First-principles data

stillwellite-type CaBPO5 was studied in DFT-HSE06, where its calculated direct gap E_g,dir equals 7.401 eV.
Within HISS, Si2H2Cl4 [P21/c] (at 2 GPa) is found to have a calculated direct gap E_g,dir of 6.396 eV.